Computed values

At the PBEsol+DMFT level, Ni₄Pt₄Cu (I4/mmm) (biaxially strained by +1.5% in the (110) plane) shows a largest lasting moment of a d shell in the paramagnet of 0.381 μB, a largest instantaneous moment of a d shell of 1.049 μB and a mass enhancement of the quasiparticles of 1.819. At the PBEsol+DMFT level, MgNiGa (I4mm) shows a largest lasting moment of a d shell in the paramagnet of 0.036 μB, a largest instantaneous moment of a d shell of 0.915 μB and a mass enhancement of the quasiparticles of 1.139. According to PBEsol+DMFT, manganese monogermanide (P2₁3) (+2% biaxial strain parallel to (111), zero out-of-plane strain) has a largest lasting moment of a d shell in the paramagnet of 1.563 μB, a largest instantaneous moment of a d shell of 2.447 μB and a mass enhancement of the quasiparticles of 3.298. At the PBEsol+DMFT level, Ca₃MgFe₂O₉ (P3̄m1) shows a largest lasting moment of a d shell in the paramagnet of 2.803 μB and a largest instantaneous moment of a d shell of 3.075 μB.